First-principles data

Within r2SCAN, monoclinic Sr-Mg-Pt compound SrMg₃Pt₂ (space group No. 12) is found to have a perceptual lightness L* of 85, a CIE 1976 a* coordinate of -3, a b* value of 13 and a C* of 13.
Within r2SCAN, La2Sn3 (space group P4/mbm) is found to have a perceptual lightness L* of 77, a CIE 1976 a* coordinate of 2, a b* value of 0.00 and a C* of 2.
tetragonal La-Ni-Pd-Ga compound LaNiPdGa₂ (space group No. 129) was studied in r2SCAN, where its perceptual lightness L* equals 80, its CIE 1976 a* coordinate equals 2, its b* value equals 8 and its C* equals 8.
Within r2SCAN, ZrRuPdIn (space group F-43m) is found to have a perceptual lightness L* of 74, a CIE 1976 a* coordinate of -1, a b* value of -2 and a C* of 2.
monoclinic C₂PS₃Sc₆ (space group No. 12) was studied in r2SCAN, where its perceptual lightness L* equals 68, its CIE 1976 a* coordinate equals -1, its b* value equals 2 and its C* equals 2.
Within r2SCAN, hexagonal Zr-Fe compound ZrFe₅ (space group No. 191) is found to have a perceptual lightness L* of 80, a CIE 1976 a* coordinate of 2, a b* value of 4 and a C* of 5.
Within r2SCAN, monoclinic Ca-Au-In-Al compound CaAuInAl (space group No. 12) is found to have a perceptual lightness L* of 80, a CIE 1976 a* coordinate of 1, a b* value of -5 and a C* of 5.
Within r2SCAN, tetragonal Mn-Ni-Al compound MnNiAl₂ (space group No. 123) is found to have a perceptual lightness L* of 72, a CIE 1976 a* coordinate of 2, a b* value of -1 and a C* of 2.
Within r2SCAN+rVV10, monoclinic MnCrS₄ (manganese chromium sulfide) (space group No. 10) is found to have a perceptual lightness L* of 65, a CIE 1976 a* coordinate of 0.00, a b* value of -6 and a C* of 6.
Within r2SCAN, Hf4Ga3Al (space group Pmm2) is found to have a perceptual lightness L* of 71, a CIE 1976 a* coordinate of 3, a b* value of 5 and a C* of 6.
Within r2SCAN, cubic CaIr₄As₁₂ (calcium iridium arsenide) (space group No. 204) is found to have a perceptual lightness L* of 74, a CIE 1976 a* coordinate of -3, a b* value of 0.00 and a C* of 3.
rhombohedral Hf₃C₂ (hafnium carbide) (space group No. 166) was studied in r2SCAN, where its perceptual lightness L* equals 71, its CIE 1976 a* coordinate equals 0.00, its b* value equals -1 and its C* equals 1.
Within r2SCAN, alpha-ThSi2-type Ge₂La (space group No. 141) is found to have a perceptual lightness L* of 79, a CIE 1976 a* coordinate of -1, a b* value of 4 and a C* of 5.
Within r2SCAN, ScZrPd6 (space group P4/mmm) is found to have a perceptual lightness L* of 83, a CIE 1976 a* coordinate of -2, a b* value of -4 and a C* of 4.
Within r2SCAN+U, cubic Ba₄Nb₃VO₁₂ (barium niobium vanadium oxide) (space group No. 229) is found to have a perceptual lightness L* of 31, a CIE 1976 a* coordinate of 21, a b* value of -6 and a C* of 22.
tetragonal La-Sc-Ru compound LaSc₅Ru₄ (space group No. 123) was studied in r2SCAN, where its perceptual lightness L* equals 74, its CIE 1976 a* coordinate equals -2, its b* value equals 4 and its C* equals 5.